DFT results

Compound, Space group, System, Theory, Remark, Result
Hdmap adsorbed on Ni/Si-terminated NiSi(111), -, Hdmap: 1-dimethylamino-2-propanol, r²SCAN+rVV10//rev-vdW-DF2, the same calculation in rev-vdW-DF2 missed its lab check, "energy of adsorption (negative = exothermic) -1.52 eV; ΔE_form (ref. CH4(g), H2O(g), NH3(g), H2(g)) 3.56 eV"
amorphous In-Zn-O with In:Zn = 2:1, -, "O atom (bonded to 4 In at 2.07 to 2.30 Å), defect-free, melt-quenched sample 1", r2SCAN, such values missed their lab check; a learned potential made the glass, ¹⁷O quadrupole coupling C_Q (eQV_zz/h) -1.65 MHz; quadrupolar asymmetry 0.50
(0001)-oriented wurtzite Zn0.67Mg0.33O between short-circuited nitrogen-terminated TiN(111) electrodes, -, "8-cation-layer film, minority cations ordered in zigzag chains, NaCl-type TiN electrodes strained to the film's lattice, monodomain, sharp interfaces", r²SCAN+rVV10, not checked against measurements, "minimum principal strain of the electrode matched to the film (tensile positive) -6.1 %; electrode ε1 (higher principal value, matched to film, tensile +) -6.1 %"
amorphous Si3N4 with 4.3 NH2 and 4.3 NH per nm², -, "surface N atom (bonded to 3 Si, and to O of the adsorbate; 1.5 Å below the adsorbate-free surface's top heavy atom) beside intact adsorbed O3, coverage 0.86 per nm²", PBEsol ΔSCF on r²SCAN+rVV10 geometries, "its lab check passed, but had no case like this; one small patch, and a learned potential made the glass; the surface is metastable, as it has a lower form; at best metastable, as a reacted form is lower", "N 1s binding energy (referenced to the vacuum level of the adsorbate-free surface, calibrated to one measured line) 404.05 eV; binding energy offset of the nitrogen 1s photoemission peak from the substrate's own peak 2.89 eV"
near-interface oxygen vacancy in a-HfO2/a-InGa3Zn2O8, -, "1.0 Å into the amorphous HfO2 from interface 1, total charge 0, reaction: the O vacancy + H2 → 2 H on its cations", HSE06, one path at one site in one model; the H2 is bound to the site; an end point may not be fully relaxed; the reactants have a lower arrangement; not checked against measurements, initial-state energy relative to the isolated neutral site and gas-phase H2 0.09 eV
Ta(HCl)(NH2)Cl3* on the N-terminated ε-TaN(10-11) surface, -, -, rev-vdW-DF2, -, "net charge of the adsorbed species by Bader analysis -0.73 e; ΔWF on adsorption, 1.12 nm² per adsorbate 0.11 eV; top harmonic vibrational frequency of the adsorbed species 3416 cm-1"
GaAs, -, "pair made of H at an interstitial site and H at an interstitial site, charge 0, Cs but nearly D2d symmetry", PBEsol at r²SCAN's lattice, -, "d(H–H) at the defect (64-site cell, 1 k-point) 0.780 Å"
Mo, "Im-3m, no. 229", substitutional Os atom, LAK + defect scattering theory, -, dilute-limit defect resistivity per at.% 1.46 μΩ cm per at.%
"MgO(111) pre-hydroxylated to 13.1 bridging OH/nm², with 9.8 OH/nm² subsequently displaced by Cl", -, surface unit cell of 0.92 nm², RPBE//r²SCAN+rVV10, "a rebuilt layer, which a real surface needn't reach; this coverage is unstable against its neighbours, or a lower structure was missed", surface-modification-induced change in vacuum level relative to the electrostatic potential at the slab center 4.11 eV
OH-terminated α-cristobalite SiO2(101) with 4.9 single Si-OH groups per nm², -, "band of the symmetric N-C stretch of CH3 bonded to N (mixed with the rock of CH3 bonded to N; 2 modes per cell) at the reacting site after the step O-H* + HfCp(NMe2)3 → O-Hf(C5H5)(NMe2)2* + HNMe2, 1.6 nm² supercell", r²SCAN+rVV10, such values missed their lab check in r2SCAN+rVV10; the product may have lower forms, "harmonic vibrational frequency of the band's lowest mode 938 cm-1; upper end of the band's harmonic frequency range 963 cm-1; vibrational wavenumber (harmonic, probing field normal to the surface) 938 cm-1; harmonic wavenumber for an electric field parallel to the surface 948 cm-1"
PtPb, P63/mmc, -, RPBE, not checked against measurements, "G/A (ballistic) across (0001) 0.613 ×10¹⁵ S/m²; G/A (ballistic) across (10-10) 0.740 ×10¹⁵ S/m²; G/A (ballistic) across (11-20) 0.740 ×10¹⁵ S/m²; G/A (ballistic) across (10-11) 0.699 ×10¹⁵ S/m²; ballistic conductance per area, mean over all planes 0.695 ×10¹⁵ S/m²"
amorphous In-Ga-Zn oxide (In:Ga:Zn = 1:3:6), -, "O atom (bonded to 1 Ga and 3 Zn; 3.61 Å from the defect) at an O vacancy (charge 0; the missing O was bonded to 1 Ga and 3 Zn; nearest metals Zn at 2.1 Å, Zn at 2.1 Å, Zn at 2.5 Å, Ga at 2.6 Å and Ga at 3.1 Å)", HSE06 on r²SCAN geometries, such values missed their lab check; a learned potential made the glass, ¹⁷O quadrupole coupling C_Q (eQV_zz/h) 2.93 MHz
reaction HfI* + H* → Hf* + HI* on Si-terminated HfSi(210) (axes b < c < a), -, -, rev-vdW-DF2, this method puts whole depositions too far uphill, reaction energy with each species adsorbed separately 2.28 eV
interstitial H in amorphous InGaZnO4 (cooled at 270 K/ps), -, 168-atom sample no. 4, r²SCAN + transition-state theory, "a learned potential made the glass; the activation energy is too high, to judge by measurements", "log10 defect diffusivity (cm²/s), 100 °C, EF at conduction band minimum, trapping at q = -1 -19.9; log10 defect diffusivity (cm²/s), 200 °C, EF at conduction band minimum, trapping at q = -1 -16.1; log10 defect diffusivity (cm²/s), 300 °C, EF at conduction band minimum, trapping at q = -1 -13.6; log10 defect diffusivity (cm²/s), 400 °C, EF at conduction band minimum, trapping at q = -1 -11.9"
gas-phase reaction Al(CH3CH(CH2)CH3)2(MeCp) → Al(CH3CH(CH2)CH3)(MeCp)(CH3) + CH3CHCH2, -, -, PBE0-D3(BJ), not checked against measurements, "reaction enthalpy at 298 K 91.7 kJ/mol; ΔrS(298 K, 1 bar) 192 J/(mol K)"
AlN, -, "pair made of a B-on-Al substitution and H at an interstitial site, charge -1, Cs symmetry, local vibrational mode: the highest of 5, mainly a stretch of B-H", r2SCAN, -, harm. freq. 2423 cm-1; harmonic LVM frequency ω after D-for-H substitution at the defect 1762 cm-1; harmonic vibrational frequency with the defect's ¹¹B replaced by ¹⁰B 2429 cm-1
cubic BAs, F-43m, "Sb on As's site, neutral", HSE06, -, isotropic on-site force constant of Sb 21.8 eV/Å²
180° DW on (010) in o-HfO2 (Pca21), -, "at -1% equibiaxial strain across the polar axis, tetragonal pattern retained and polar layers in register", r2SCAN, not checked against measurements, "domain wall energy 434.2 mJ/m²; domain-wall migration barrier for a one-step shift of the whole wall, with O staying in its cation tetrahedron 71.4 mJ/m²; polarization change across the domain wall, O staying in its cation tetrahedron 110.9 μC/cm2"
an NbOI2-type monolayer of NbOBr2, -, "at +2% biaxial strain, relaxed from a polar start", r²SCAN+rVV10, not checked against measurements, valence band maximum relative to the vacuum above (at X) -5.900 eV; conduction band edge at Y with respect to the vacuum level above the slab -4.706 eV
gas-phase dissociation tBu-dad⁺ → (CH3)3CNCH⁺ + (CH3)3CNCH, -, "parent molecule: 1,4-di-tert-butyl-1,4-diazabutadiene", ωB97M-V//ωB97X-D3(BJ), not checked against measurements; the ion is at best metastable, energy of dissociation at 0 K 1.34 eV
Al on Ga's site near the interface of amorphous Al2O3 on amorphous InGa3Zn2O8, -, 2.1 Å into the amorphous InGa3Zn2O8 from interface 1, HSE06, one site in one model; shallow levels aren't counted, equilibrium charge state over the entire bandgap of amorphous InGa3Zn2O8 0.00 e
the reaction CNH* → NH* + C* on Mo/N-terminated β-Mo2N(001), -, -, RPBE//rev-vdW-DF2, not checked against measurements; the program warned about an electronic state, reaction energy with each species adsorbed separately -1.04 eV
asymmetric 22.6° grain boundary (13 -11 3)/(7 13 -9) (Σ13) in CsCl-type NiAl, -, -, PBEsol + Landauer transport, the same calculation in r2SCAN missed its lab check on pure metals' clean boundaries, "specific resistance 0.619 fΩ m²; electron reflection coefficient R (mean), (13 -11 3) side incidence 39.0 %; electron reflection coefficient R (mean), (7 13 -9) side incidence 40.1 %; conductance per area from the Landauer formula 0.6387 ×10¹⁵ S/m²"
all-amorphous ZrO2-on-Al2O3 stack, -, Zr atom (bonded to 6 O at 1.99 to 2.61 Å; 2.2 Å from the defect's centre; 0.6 Å into the amorphous ZrO2 from the interface) at an O vacancy (charge +2; 0.3 Å into the amorphous Al2O3 from the interface) in a stack, HSE06, one small model of the interface; includes a wider rearrangement of the stack; atoms move off their sites; the defect has rebonded away from its first site, q_IAO(Zr) in the ground state 1.70 e